Simulation summary

| Crystal | Method | Electron barrier from the first layer into the second [eV] | Hole barrier from the first layer into the second [eV] | Computed first layer's gap [eV] | Computed second layer's gap [eV] |
|---|---|---|---|---|---|
| In₀.₂₅Ga₀.₇₅As₀.₂₅P₀.₇₅/GaAs heterojunction (substrate: GaAs(001)) | HSE06+SOC | -0.183 | -0.269 | 1.76 | 1.30 |